DFT results

GGA-PBEsol run on orthorhombic copper(II) selenide finished: magnetic moment = 0.0 μB/atom
r²SCAN run on orthorhombic calcium titanate, (112) surface finished: surface energy per unit area = 1.2 J/m²